Calculated properties

According to r²SCAN+rVV10, a (311)-oriented orthorhombic Cs2ZrO3 surface (Cmcm) has an E_surf of 0.57 J m⁻².
At the DFT-LDA level, monoclinic Ga3O4 (C2/m) (compare: mixture) shows a band gap calculated within the local density approximation of 2.33 eV.
According to AMSET (on r²SCAN's bands), h-BN-type MgO (wavelength: 213, thickness: 1000, diameter: 30, bias: 2, gap: HSE06, bands: semilocal) has an electron drift mobility in the photodiode of 262.6 cm²/(V s) and a μ_h (photodiode) of 47.6 cm²/(V s).
At the DFT (r2SCAN) level, monoclinic TaAsP (C2/m) shows an atomic volume of 16.9 Å³/atom.
At the DFT (r2SCAN) level, SrTiPd2Bi2 (I-42d) shows a ρ_calc of 8.73 g/cm3, a ΔE vs. competing phases of 96 meV atom⁻¹ and an energy of cohesion of 3.79 eV per atom.
According to Boltzmann equation in PET-OMat, on a structure that the potential relaxed and DFT didn't, orthorhombic Ba3Yb2Co2N4 (Pccn) (temperature: 300) has a relative coherence contribution to the lattice thermal conductivity at room temperature (BTE, machine-learned potential) of 13.09 %, a fractional four-phonon scattering rate Γ_4/Γ_tot of heat-carrying phonons at room temperature from the Boltzmann transport equation (BTE) using an ML interatomic potential of 9.1 %, a mean free path above which phonons carry half of the heat at room temperature (Boltzmann transport, machine-learned potential) of 30.5 nm, a κ_ph(300 K) along a from Boltzmann transport with a machine-learned force field of 1.27 W/m·K, a phononic thermal conductivity κ_ph parallel to the crystallographic b axis at room temperature from the BTE with a machine learning potential (MLP) of 1.62 W/m·K and a κ_L along c at room temperature (MLIP-BTE) of 1.77 W/m·K.
At the DFT (r2SCAN) level, a (100)-oriented monoclinic VO2F surface (Cc) (remark: may be polar) shows an E_surf of 0.42 J m⁻².
At the DFT (r2SCAN) level, orthorhombic ordered Na1.5Li1.5As (Cmce) shows a ρ_calc of 2.46 g/cm3 and an energy of cohesion of 2.38 eV per atom.
At the DFT (r2SCAN) level, orthorhombic Ca3LaSi4 (Pmm2) shows a maximum on-site magnetic moment of 0.05 μ_B, a magnetization of 0.02 T and a modulus of the electron spin polarization P(E_F) of 3 %.
At the DFT (r2SCAN) level, tetragonal CoGa4Al (I4/mcm) shows a ρ_calc of 6.58 g/cm3, a ΔE vs. competing phases of 36 meV atom⁻¹, an energy of cohesion of 3.42 eV per atom and a density of states at the Fermi level of 0.38 per eV per atom.
At the DFT (r2SCAN) level, Mg2HgPo3 (Fdd2) shows a formation enthalpy of -0.53 eV per atom.
According to DFT (r2SCAN), YCoC (P42/mmc) has a ρ_calc of 5.79 g/cm3, a ΔE vs. competing phases of 32 meV atom⁻¹, an energy of cohesion of 5.82 eV per atom and a density of states at the Fermi level of 0.46 per eV per atom.
According to DFT (r2SCAN), Sc3Ti5N8 (R-3m) has an incompressibility of 264 GPa.
At the Boltzmann equation in r²SCAN+rVV10 level, orthorhombic TlCuHfSe3 (Cmcm) (temperature: 300) shows a lattice thermal conductivity (κ_xx + κ_yy + κ_zz)/3 at room temperature (r2SCAN, BTE) of 1.20 W/m·K, a smallest principal value of the lattice thermal conductivity tensor at room temperature from the Boltzmann transport equation with r²SCAN of 0.53 W/m·K, a r2SCAN Boltzmann-transport lattice thermal conductivity anisotropy (highest/lowest direction) at room temperature of 3.41, a mean fractional phonon linewidth at room temperature from r²SCAN Boltzmann transport calculations of 3.53 % and a Wigner coherence term as a fraction of the total lattice thermal conductivity at room temperature (r2SCAN, Boltzmann transport) of 11.50 %.
At the DFT (r2SCAN) level, rhombohedral LuCu2Zn2P3 (R-3m) shows a modulus of rigidity of 45 GPa and an elastic modulus (E) of 116 GPa.
At the hybrid DFT (HSE06) level, orthorhombic Be3AlPSe3 (Pmn21) shows a computed E_gap of 2.55 eV.
At the optB86b-vdW level, Li2YCu2Te4 (P-3m1) shows a ρ_calc of 5.68 g/cm3, a ΔE vs. competing phases of 29 meV atom⁻¹ and a density of states at the Fermi level of 0.38 per eV per atom.
At the DFT (r2SCAN) level, a (010)-oriented orthorhombic BeSiP2 surface (Pca21) shows an E_surf of 1.10 J m⁻².
At the DFT (r2SCAN) level, half-Heusler VCoGe shows an atomic volume of 13.6 Å³/atom.
At the G₀W₀@r²SCAN (with r²SCAN's spin-orbit coupling added) level, tetragonal ZnBeTe2 (I-42d) shows a computed lowest direct G₀W₀ quasiparticle gap including SOC of 2.94 eV and a lowest direct bandgap relative to the fundamental bandgap (one-shot GW with spin-orbit interaction) of 0.06 eV.
At the DFT (r2SCAN) level, ReOs3Si4 (R3) shows a modulus of rigidity of 81 GPa and an elastic modulus (E) of 217 GPa.
At the DFT (r2SCAN) level, orthorhombic Be2SnGeP4 (Pmn21) shows an atomic volume of 18.7 Å³/atom.
At the DFT (r2SCAN) level, the (010) surface of CsIrTaO6 (Imma) shows an E_surf of 0.86 J m⁻².
According to r²SCANh, of the electrons alone, at long wavelengths, LiNb(BO3)2 (R-3) has a birefringence Δn of 0.242 and a real part of the refractive index of 1.913.